Calculations on HI_ad on the ruthenium (0001) facet already bearing Cp ligands at a surface density of 1.9 nm⁻² (1.59 nm² cell) with rev-vdW-DF2 yield a minimum bond length from adsorbed-species iodine to surface ruthenium of 2.70 Å and an I-H bond length of the adsorbed species of 1.77 Å.